Simulation summary

crystal	symmetry	case	method	remark	result
SiO2	C2/m	Li at an interstitial site (Li_i)	r2SCAN meta-GGA	-	binding energy of one added Li atom -1.24 eV; voltage for one added Li atom -1.24 V; volume that one added Li atom takes up -9.9 Å³; change of the cell's net moment with one Li atom added 1 μB
α-Sr2V2O7	P-1	interstitial Li	r2SCAN meta-GGA	-	binding energy of one added Li atom 1.06 eV; voltage for one added Li atom 1.06 V; volume that one added Li atom takes up 8.5 Å³; change of the cell's net moment with one Li atom added 1 μB
monoclinic ZrO2	-	Li at an interstitial site (Li_i)	r2SCAN meta-GGA	may include the filling of a band	binding energy of one added Li atom -0.89 eV; voltage for one added Li atom -0.89 V
Zn2Cd2Te3Se	C2	Li at an interstitial site (Li_i)	r2SCAN meta-GGA	may include the filling of a band	binding energy of one added Li atom -0.12 eV; voltage for one added Li atom -0.12 V
MnP-type PdGe	Pnma	Li at an interstitial site (Li_i)	r2SCAN meta-GGA	-	binding energy of one added Li atom -0.24 eV; voltage for one added Li atom -0.24 V; volume that one added Li atom takes up 10.3 Å³; change of the cell's net moment with one Li atom added 0.00 μB
orthorhombic Zr3N4	-	Li at an interstitial site (Li_i)	r2SCAN meta-GGA	may include the filling of a band	binding energy of one added Li atom -0.50 eV; voltage for one added Li atom -0.50 V
Al7CuSr2	P-4m2	Li at an interstitial site (Li_i)	r2SCAN meta-GGA	-	binding energy of one added Li atom -0.46 eV; voltage for one added Li atom -0.46 V; volume that one added Li atom takes up 12.5 Å³; change of the cell's net moment with one Li atom added 0.00 μB
Hg4MgTe5	I-4m2	Li at an interstitial site (Li_i)	r2SCAN+rVV10	may include the filling of a band	binding energy of one added Li atom 0.73 eV; voltage for one added Li atom 0.73 V
Ga3Ca2	Fdd2	Li at an interstitial site (Li_i)	r2SCAN meta-GGA	-	binding energy of one added Li atom -0.91 eV; voltage for one added Li atom -0.91 V; volume that one added Li atom takes up 15.2 Å³; change of the cell's net moment with one Li atom added 0.00 μB
Pt3Si	C2/m	interstitial Li	r2SCAN meta-GGA	with the framework broken	binding energy of one added Li atom -0.92 eV
Ruddlesden-Popper ZrBa2O4	-	Li at an interstitial site (Li_i)	r2SCAN meta-GGA	may include the filling of a band	binding energy of one added Li atom -1.89 eV; voltage for one added Li atom -1.89 V
NiBaO2	Cmcm	Li at an interstitial site (Li_i)	r2SCAN+U	-	binding energy of one added Li atom -0.02 eV; voltage for one added Li atom -0.02 V; volume that one added Li atom takes up 6.8 Å³; change of the cell's net moment with one Li atom added 1 μB
Pt3Cu	Cmmm	interstitial Li	r2SCAN meta-GGA	-	binding energy of one added Li atom -0.85 eV; voltage for one added Li atom -0.85 V; volume that one added Li atom takes up 9.3 Å³; change of the cell's net moment with one Li atom added 0.00 μB
α-Si3N4	P31c	interstitial Li	r2SCAN meta-GGA	-	binding energy of one added Li atom -2.35 eV; voltage for one added Li atom -2.35 V; volume that one added Li atom takes up 2.2 Å³; change of the cell's net moment with one Li atom added 0.00 μB
Zn3Te2Se	Cc	Li at an interstitial site (Li_i)	r2SCAN+rVV10	may include the filling of a band	binding energy of one added Li atom -0.71 eV; voltage for one added Li atom -0.71 V
HgCdTe2	R3m	interstitial Li	r2SCAN+rVV10	-	binding energy of one added Li atom 0.60 eV; voltage for one added Li atom 0.60 V; volume that one added Li atom takes up 19.3 Å³; change of the cell's net moment with one Li atom added 0.00 μB
In4As3P	P-43m	Li at an interstitial site (Li_i)	r2SCAN+rVV10	may include the filling of a band	binding energy of one added Li atom 0.13 eV; voltage for one added Li atom 0.13 V
Zn3CdTe4	P-43m	Li at an interstitial site (Li_i)	r2SCAN+rVV10	may include the filling of a band	binding energy of one added Li atom -0.50 eV; voltage for one added Li atom -0.50 V
theta-TaN	P-6m2	interstitial Li	r2SCAN meta-GGA	-	binding energy of one added Li atom -3.26 eV; voltage for one added Li atom -3.26 V; volume that one added Li atom takes up 5.8 Å³; change of the cell's net moment with one Li atom added 0.00 μB
B27 TiSi	-	Li at an interstitial site (Li_i)	r2SCAN meta-GGA	-	binding energy of one added Li atom -2.70 eV; voltage for one added Li atom -2.70 V; volume that one added Li atom takes up 9.8 Å³; change of the cell's net moment with one Li atom added 0.00 μB
Mg2TeSe	R3m	Li at an interstitial site (Li_i)	r2SCAN+rVV10	may include the filling of a band	binding energy of one added Li atom -0.47 eV; voltage for one added Li atom -0.47 V
monoclinic Ga2S3	Cc	interstitial Li	r2SCAN meta-GGA	may include the filling of a band	binding energy of one added Li atom 0.58 eV; voltage for one added Li atom 0.58 V
B-type Dy2O3	-	Li at an interstitial site (Li_i)	r2SCAN meta-GGA	may include the filling of a band	binding energy of one added Li atom -1.98 eV; voltage for one added Li atom -1.98 V
Al3ScN4	Cm	Li at an interstitial site (Li_i)	r2SCAN meta-GGA	-	binding energy of one added Li atom -2.63 eV; voltage for one added Li atom -2.63 V; change of the cell's net moment with one Li atom added 0.00 μB
Hg2MgSe2S	Cmc2_1	Li at an interstitial site (Li_i)	r2SCAN+rVV10	may include the filling of a band	binding energy of one added Li atom 0.81 eV; voltage for one added Li atom 0.81 V
Sr4Ti3O10	I4/mmm	interstitial Li	r2SCAN meta-GGA	may include the filling of a band	binding energy of one added Li atom -0.63 eV; voltage for one added Li atom -0.63 V
Rh5W	Cmmm	Li at an interstitial site (Li_i)	r2SCAN meta-GGA	-	binding energy of one added Li atom -2.84 eV; voltage for one added Li atom -2.84 V; volume that one added Li atom takes up 10.4 Å³; change of the cell's net moment with one Li atom added 0.00 μB
Fe2RbP2	I4/mmm	Li at an interstitial site (Li_i)	r2SCAN meta-GGA	may include the filling of a band	binding energy of one added Li atom -0.01 eV; voltage for one added Li atom -0.01 V
HfYN2	R-3m	Li at an interstitial site (Li_i)	r2SCAN meta-GGA	-	binding energy of one added Li atom -3.77 eV; voltage for one added Li atom -3.77 V; volume that one added Li atom takes up 8.2 Å³; change of the cell's net moment with one Li atom added 0.00 μB
Ba2Fe6O11	Pnnm	interstitial Li	r2SCAN+U	-	binding energy of one added Li atom 1.39 eV; voltage for one added Li atom 1.39 V; volume that one added Li atom takes up 6.1 Å³; change of the cell's net moment with one Li atom added 1 μB
Zn4CdTe4S	Imm2	Li at an interstitial site (Li_i)	r2SCAN meta-GGA	may include the filling of a band	binding energy of one added Li atom -0.42 eV; voltage for one added Li atom -0.42 V
Zr6N5	C2/m	Li at an interstitial site (Li_i)	r2SCAN meta-GGA	-	binding energy of one added Li atom -3.49 eV; voltage for one added Li atom -3.49 V; volume that one added Li atom takes up 8.7 Å³; change of the cell's net moment with one Li atom added 0.00 μB